First-principles data

r2SCAN+SOC gives Ti5W (Cmmm) a formation energy per atom of 0.05 eV/atom. LDA predicts that CdK2S4Sn (No. 5) (remark: doubtful: it includes the strain energy of another functional's geometry) has a formation energy per atom of -0.92 eV/atom. HSE06 predicts that Ni3Rb2S4 (No. 69) (remark: doubtful: it includes the strain energy of another functional's geometry) has a formation energy per atom of -0.97 eV/atom. rev-vdW-DF2 gives PtTiY (No. 189) (remark: doubtful: it includes the strain energy of another functional's geometry) a formation energy per atom of -0.84 eV/atom. PET-OMAD-S (machine-learned potential) gives BaCu2GaS4 (No. 121) a formation energy per atom of -0.85 eV/atom. PBEsol predicts that SrRhO6I (P312) has a formation energy per atom of -1.29 eV/atom. r2SCAN+SOC gives Ag2Au6Ge (No. 65) a formation energy per atom of 0.04 eV/atom. SOGGA11 gives SrCa3Ru2Ga2 (Cm) (remark: doubtful: it includes the strain energy of another functional's geometry) a formation energy per atom of -0.24 eV/atom. r2SCAN+D4 predicts that AsCuF5 (No. 15) (remark: not the ground state) has a formation energy per atom of -2.02 eV/atom. PET-MAD-S 1.6 (machine-learned potential) predicts that AsGaIn4P4 (No. 119) has a formation energy per atom of -0.38 eV/atom. HSE06 gives C4CrMo2N2Nb3 (No. 12) (remark: not the ground state; doubtful) a formation energy per atom of -0.18 eV/atom. HSE06 gives AlIn2N2P (No. 44) (remark: doubtful: it includes the strain energy of another functional's geometry) a formation energy per atom of 0.06 eV/atom. SCAN+rVV10 gives Ca3Sn10Sr3 (No. 5) (remark: doubtful: it includes the strain energy of another functional's geometry) a formation energy per atom of -0.64 eV/atom. PBEsol predicts that In8Mg3Sr3 (No. 71) has a formation energy per atom of -0.37 eV/atom. HSE06 predicts that LuO4Y (No. 8) has a formation energy per atom of -3.06 eV/atom. HSE06 predicts that CaO3Pb (No. 62) has a formation energy per atom of -1.73 eV/atom. LDA gives Se8Ti3Zr (No. 166) (remark: doubtful: it includes the strain energy of another functional's geometry) a formation energy per atom of -1.16 eV/atom. MACE-MPA-0 (machine-learned potential) predicts that CoOs3V4 (No. 229) has a formation energy per atom of -0.20 eV/atom. BEEF-vdW predicts that Fe6MnNi8Pt (No. 107) (remark: doubtful: it includes the strain energy of another functional's geometry) has a formation energy per atom of -0.05 eV/atom. PET-MAD-S 1.6 (machine-learned potential) predicts that MoV6 (No. 12) has a formation energy per atom of -0.07 eV/atom. PBEsol predicts that Ge3NiPt5 (No. 38) has a formation energy per atom of -0.39 eV/atom. PET-OMAD-S (machine-learned potential) gives Ag7AuAlGeSb (Cm) a formation energy per atom of -0.01 eV/atom. r2SCAN gives AgHfZn (No. 189) a formation energy per atom of -0.05 eV/atom. r2SCAN predicts that Fe6PtPdNi4 (P4mm) (remark: doubtful: it includes the strain energy of another functional's geometry) has a formation energy per atom of -0.10 eV/atom.